DFT results

Calculations on AgGaS2O8 in C2/m, no. 12 with r2SCAN+SOC yield a spin splitting of the valence band of 0.00 meV, a k-linear spin-splitting coefficient of the valence band of 0.00 eV Å, a SOC-induced conduction-band spin splitting of 0.00 meV and a CB spin-splitting coefficient α of 0.00 eV Å.
With r2SCAN+SOC, we obtain for C18H18O5 in C2, no. 5 a spin splitting of the valence band of 0.00 meV and a SOC-induced conduction-band spin splitting of 0.00 meV.
With r2SCAN+SOC, we obtain for MgAl2O4 (magnesium aluminate) in P3m1, no. 156 a spin splitting of the valence band of 0.00 meV and a SOC-induced conduction-band spin splitting of 0.00 meV.
Calculations on ordered CsCd0.5Zn0.5P in Ibam, no. 72 with r2SCAN+SOC yield a spin splitting of the valence band of 0.00 meV, a k-linear spin-splitting coefficient of the valence band of 0.00 eV Å, a SOC-induced conduction-band spin splitting of 0.00 meV and a CB spin-splitting coefficient α of 0.00 eV Å.
With r2SCAN+SOC, we obtain for NaScF4 in P31 a spin splitting of the valence band of 4 meV and a SOC-induced conduction-band spin splitting of 6 meV.
With r2SCAN+SOC, we obtain for MgHf2O5 in Cmcm a spin splitting of the valence band of 0.00 meV, a k-linear spin-splitting coefficient of the valence band of 0.00 eV Å, a SOC-induced conduction-band spin splitting of 0.00 meV and a CB spin-splitting coefficient α of 0.00 eV Å.
Calculations on C13H18BrNO in P21, no. 4 with r2SCAN+SOC yield a spin splitting of the valence band of 2 meV and a SOC-induced conduction-band spin splitting of 0.00 meV.
Calculations on C20H20CdN2O8 in P-1, no. 2 with r2SCAN+SOC yield a spin splitting of the valence band of 0.00 meV, a k-linear spin-splitting coefficient of the valence band of 0.00 eV Å, a SOC-induced conduction-band spin splitting of 0.00 meV and a CB spin-splitting coefficient α of 0.00 eV Å.
Calculations on SnAg2BaF8 in P2/m, no. 10 with r2SCAN+SOC yield a spin splitting of the valence band of 0.00 meV, a k-linear spin-splitting coefficient of the valence band of 0.00 eV Å, a SOC-induced conduction-band spin splitting of 0.00 meV and a CB spin-splitting coefficient α of 0.00 eV Å.
With r2SCAN+SOC, we obtain for Hg2LiIO6 in R-3, no. 148 a spin splitting of the valence band of 0.00 meV, a k-linear spin-splitting coefficient of the valence band of 0.00 eV Å, a SOC-induced conduction-band spin splitting of 0.00 meV and a CB spin-splitting coefficient α of 0.00 eV Å.
Calculations on BeRbI3 in C2/m, no. 12 with r2SCAN+SOC yield a spin splitting of the valence band of 0.00 meV, a k-linear spin-splitting coefficient of the valence band of 0.00 eV Å, a SOC-induced conduction-band spin splitting of 0.00 meV and a CB spin-splitting coefficient α of 0.00 eV Å.
Calculations on Bi3AsO7 in C2221, no. 20 with r2SCAN+SOC yield a spin splitting of the valence band of 2 meV, a SOC-induced conduction-band spin splitting of 5 meV and a CB spin-splitting coefficient α of 0.20 eV Å.